Calculated properties

Formula & Symmetry & Functional & Remark & Energy of mixing from HfNb2TiO8 and HfV2TiO8 in the Pmmm structure [meV/atom] \\
\hline
orthorhombic HfNbVTiO$_8$ & Pmmm, No. 47 & DFT (PBEsol) & doubtful: the cell and its end members may not have kept one structure & -33.91 \\